formula; space group; system; theory; remark; energy of formation [eV/atom]
Nb2FeIr3; Cmmm; -; r²SCAN+rVV10; doubtful: it includes the strain energy of another functional's geometry; -0.48
Au1 In2 Mg2 Pd1 Zr2; P-4m2; -; SevenNet-l3i5 (machine-learned potential); -; -0.38
Ta2Si6C7Ge; R3m; -; PET-OMAD-S (machine-learned potential); -; 0.03
Cu1 Ga1 Sr2; R3m; -; HSE06; doubtful: it includes the strain energy of another functional's geometry; -0.25
Lu5 P1 Se4; I4/mmm; -; SevenNet-l3i5 (machine-learned potential); -; -1.64
Rh4Pt3; Imm2; -; r²SCAN; doubtful: it includes the strain energy of another functional's geometry; -0.01
Cu2 Ru1 Ta1; Pmmn; -; r²SCAN; -; -0.08
Nb4 Pt3 Rh1; Pmmm; -; PBEsol; -; -0.63
Al1 Au2 Sn1 Y1; P4/nmm; -; SevenNet-l3i5 (machine-learned potential); -; -0.60
Ge2 Os2 Pu1; I4/mmm; -; mBEEF; doubtful: it includes the strain energy of another functional's geometry; -0.30
Al1 In5 P4 Sb2; Pmm2; -; LDA; doubtful: it includes the strain energy of another functional's geometry; -0.17
CaCu2Sn2; I4/mmm; -; PET-OMat-S (machine-learned potential); -; -0.27
Bi1 Br6 In1 Rb2; R3; -; SCAN; -; -1.37
Bi4 Cl2 Ru1; I4/m; -; r²SCAN+D3(BJ); -; -0.45
Ba6 O15 Zn5; R32; -; PBEsol; -; -1.67
Ag1 Co2 Hf2; P4/mbm; -; HSE06; -; -0.03
Co1 Ge1 Mn1 Rh1; F-43m; -; LDA; -; -0.21
CaHfN2; Imma; C2/m order; HSE06; doubtful: it includes the strain energy of another functional's geometry; -1.53
Mo2 Te8 Ti1 V1; Pmm2; -; rev-vdW-DF2; -; -0.32
Ba1 O8 P2 Si1; C2/m; -; r²SCAN+D3(BJ); doubtful: it includes the strain energy of another functional's geometry; -2.78
Co2 Cr1 N1 Pt1; P4/mmm; -; LDA; doubtful; -0.26
Ba3 O9 W2; R-3m; -; HSE06; -; -2.72
Ir1 Mo1 Ni3 Rh3; P-4m2; -; r²SCAN; -; 0.01
Ga1 Hf6 In1 N1; F-43m; -; r²SCAN; -; -0.58